Compound & Space group & Case & Method & Remark & Result & measured \\
\hline
Mg4RuAg3 & P4/mmm & - & DFT (r2SCAN) & - & heat of formation -0.11 eV per atom & - \\
AlB2-type tantalum diboride & - & -1.5% [0001] uniaxial strain & DFT (r2SCAN) & - & density of states N(E) averaged over approximately EF ± 0.2 eV 0.308 states/eV per atom; mean carrier speed at the Fermi energy 9.265 10⁵ m/s; strain energy per atom 2.383 meV atom⁻¹; uniaxial stress (tension positive) -5.547 GPa & - \\
rock-salt cadmium selenide & - & - & DFT (LDA) & - & transverse sound velocity vt of the polycrystalline aggregate 2.236 km s⁻¹; θD from elastic constants 265.8 K & CdSe (P63mc): Debye temperature = 181 K; CdSe (hexagonal, class 6mm, P63mc): transverse speed of sound = 1540 m/s (piezoelectrically stiffened shear mode v4D) \\
La4Ga2O & I4/mmm & - & MACE-MPA-0 (machine-learned potential) & - & volume per atom 27.3 Å³ per atom & - \\
Co2S & Cmcm & P = 6 GPa & r²SCAN+D3(BJ) & - & density of states N(E) averaged over approximately EF ± 0.2 eV 0.809 states/eV per atom & - \\
MnS & P42/mnm & - & DFT (PBEsol) & not the ground state & density of states N(E) averaged over approximately EF ± 0.2 eV 0.450 states/eV per atom; spin polarization near the Fermi level -27.69 %; maximum site-projected spin moment 4.258 μ_B & MnS (α, Fm-3m): ordered moment = 5 μB (for Mn, 4.2 K) \\
RhCo3C & Pm-3m & - & DFT (r2SCAN) & - & total magnetic moment per atom 1.31 Bohr magnetons per atom & - \\
GeSc4Se7 & P-3m1 & +2.25% uniaxial strain along [11-20] & M08-HX & - & calculated lowest direct band-gap energy E_dir 3.961 eV & - \\